## Y$_3$Si in Pnma, (010) surface plane, 13.6-Å-thick slab
r²SCAN+SOC results
remark: doubtful: it includes the strain energy of another functional's geometry
surface energy: 1.16 J/m²

## Mg2La3In in P4/mmm, (110) surface, 5.5 Å film
HISS results
density of states within about 0.2 eV of the Fermi level: 0.912 states/eV per atom

## Y$_2$Cu$_3$GaGe$_4$ in C222
r2SCAN results
lattice constant a: 5.779 Å
lattice constant b: 5.798 Å
lattice constant c: 10.33 Å

## CrPdP, (10$\bar{1}$0)-oriented film, ca. 11 Å thick, outermost chromium exchanged for tungsten
r2SCAN results
density of states within about 0.2 eV of the Fermi level: 0.504 states/eV per atom
spin polarisation near the Fermi level: 15.43 %
largest spin moment on one atom: 3.384 μB

## VAu$_3$ in P6$_3$/mmc
PBEsol+SOC results
remark: not the ground state
net moment: 0.65 μB per atom

## Ru$_5$Pt$_3$ in Cmm2, neutral Pt vacancy (site 2 of 2), Ru-rich limit, 32-atom supercell
optB88-vdW results
remark: doubtful: it includes the strain energy of another functional's geometry
defect formation energy: 1.29 eV

## Cr3Ta2NbC6 in P3m1, P substituting for C (site 5 of 6), 1 in 24
PBEsol results
density of states within about 0.4 eV of the Fermi level: 0.564 states/eV per atom
spin polarisation near the Fermi level: 27.43 %
net spin moment of the cell: 14.65 μB
largest spin moment on one atom: 1.476 μB

## CuGaSi$_2$O$_6$ in R3, neutral Ga antisite on the Si site (site 2 of 2), 40-site supercell
PBEsol+D3(BJ) results
computed widest gap near the Fermi level: 1.079 eV
computed gap between filled and empty levels: 0.000 eV

## Yb$_6$O$_6$Se$_2$S in P$\bar{3}$1m
PBEsol results
hole mass (harmonic mean over directions): 0.642 m_e
shear modulus (Hill average): 74.89 GPa
Young's modulus (Hill average): 189.4 GPa
highest zone-centre vibration of the computed cell: 525.2 cm⁻¹
median energy of the optical transitions: 7.075 eV
energy of mixing from Yb2O2Se and Yb2O2S in the P-3m1 structure: 4.956 meV/atom

## In4S3Se3 in Cm, neutral In vacancy (site 1 of 4), 30-atom cell, from the pure elements
LDA results
remark: doubtful: it includes the strain energy of another functional's geometry
defect formation energy: 3.70 eV

## Mg$_2$Cd$_2$Zn$_4$Te$_5$Se$_3$ in Pm
PET-OMat-S+D3(BJ) (machine-learned potential) results
transverse speed of sound in a polycrystal: 1.805 km/s
elastic Debye temperature: 197.2 K

## HfMoN2 in Pnma, (100) surface, 10.9 Å film
HSE06 results
density of states within about 0.2 eV of the Fermi level: 0.247 states/eV per atom

## PtB in P$\bar{3}$m1, (10$\bar{1}$0) surface plane, 10.6-Å-thick slab
MS-B86bl results
remark: doubtful: it includes the strain energy of another functional's geometry
surface energy: 1.63 J/m²

## SrTe$_3$ in P$\bar{4}$2$_1$m
r2SCAN results
elastic Debye temperature: 178.9 K

## FePdAl2 in P4/mmm, (110) surface, 8.3 Å film
PBEsol+DMFT results
largest lasting moment of a d shell in the paramagnet: 1.150 μB
largest instantaneous moment of a d shell: 1.971 μB
mass enhancement of the quasiparticles: 1.989

## La$_2$NiGa$_6$ in Fm$\bar{3}$m, (111) surface plane, 10.2-Å-thick slab
BEEF-vdW results
density of states within about 0.2 eV of the Fermi level: 0.577 states/eV per atom

## TiRu$_6$Si$_5$ in Cmmm, (010) surface plane, 18.7-Å-thick slab
PET-OMat-S (machine-learned potential) results
surface energy: 1.55 J/m²

## Ti$_2$N$_2$S in Cmc2$_1$, (010) surface plane, 11.8-Å-thick slab
PBEsol results
computed smallest direct gap: 1.652 eV

## La3PAs2 in Immm, (001) surface, 6.4 Å film
PBEsol results
density of states within about 0.2 eV of the Fermi level: 0.575 states/eV per atom

## Hf$_3$CuC in Cmcm, (110) surface plane, 12.6-Å-thick slab
HSE12 results
computed band gap: 0.00 eV

## Hf2Ni2GaBi in I-42d
SevenNet-l3i5 (machine-learned potential) results
energy of formation: -0.47 eV per atom

## D019 MoIr$_3$, substitutional Zr on the Ir site, with 8.33% zirconium
PBEsol results
density of states within about 0.4 eV of the Fermi level: 0.671 states/eV per atom

## PtTe in R$\bar{3}$m
rVV10 results
density of states within about 0.4 eV of the Fermi level: 0.510 states/eV per atom

## Cu11Sb3 in Pm
vdW-DF2 results
density of states within about 0.4 eV of the Fermi level: 0.240 states/eV per atom

## LuCu$_2$Si$_2$ in I4/mmm
r2SCAN results
density of states within about 0.2 eV of the Fermi level: 0.192 states/eV per atom

## TiSnTaS$_6$ in Cm
r²SCAN-L results
density of states within about 0.4 eV of the Fermi level: 0.345 states/eV per atom

## CaRu$_2$BSi$_2$ in P4/mmm
PET-OMat-S (machine-learned potential) results
volume: 15.2 Å³ per atom

## Nb3WMo2 in Cmmm
r²SCAN+SOC results
density of states within about 0.4 eV of the Fermi level: 0.682 states/eV per atom

## HfAu$_2$Al in P6$_3$/mmc, (10$\bar{1}$0) surface plane, 7.6-Å-thick slab
HISS results
remark: doubtful: it includes the strain energy of another functional's geometry
surface energy: 1.87 J/m²

## Ta$_5$Mo in P4/mmm
EAM (force field) results
bulk modulus: 200 GPa

## La$_2$PdAs in Cmcm, (001) surface plane, 8.7-Å-thick slab
rMS-RPBEl results
density of states within about 0.2 eV of the Fermi level: 0.809 states/eV per atom

## InGa$_2$B$_2$N$_5$ in P1
HSE06 results
computed band gap: 3.26 eV